Computed values

| crystal | system | theory | remark | result |
|---|---|---|---|---|
| the reaction RuF* → Ru* + F* on Ru(0001) precovered with 9.8 NH per nm² | 1.02 nm² cell | optB88-vdW//rev-vdW-DF2 | the same calculation in rev-vdW-DF2 missed its lab check on clean surfaces' barriers; the layer rearranges into a higher form than its reference, and a lower one may exist; the barrier may be too high, as the path starts above the reactants' lowest state | activation energy of the reverse reaction from the separately adsorbed products 0.75 eV |
| SiH$_{3}$Cl(ads) → SiH$_{2}$Cl(ads) + H(ads) on TiSi$_{2}$(111) (C54 phase, Si termination, Ti precoverage 17.6 nm⁻²) | in-plane cell area 1.36 nm² | rev-vdW-DF2 | this method missed its lab check on clean surfaces' barriers; the program warned about an electronic state; an adsorbed state may be short-lived; the path may rise further; only an estimate, as no saddle converged; a reactant or product has no intact minimum; further bonds break past the saddle | activation energy of the reverse reaction from the separately adsorbed products 3.10 eV |
| the reaction Al(CH3)2Cl* → Al(CH3)2* + Cl* on Al-terminated θ-CuAl2(001) precovered with 6.8 CH3 per nm² | 1.46 nm² cell | RPBE//rev-vdW-DF2 | the surface itself rearranges; the layer rearranges into a higher form than its reference, and a lower one may exist; the saddle is mainly another motion than the bond's breaking | activation energy of the reverse reaction from the separately adsorbed products 0.54 eV; transition-state energy referenced to the vapour-phase reactant 2.25 eV |
| HCOOH* → CHOH* + O* on Mo(110) with 6.2 × 10¹⁴ O atoms/cm² present beforehand | in-plane cell area 1.12 nm² | optB88-vdW//rev-vdW-DF2 | the same calculation in rev-vdW-DF2 missed its lab check on clean surfaces' barriers; the barrier may be too high, as the path starts above the reactants' lowest state | activation energy of the reverse reaction from the separately adsorbed products 1.41 eV; transition-state energy relative to that on the clean surface, both referenced to the gas phase 0.52 eV |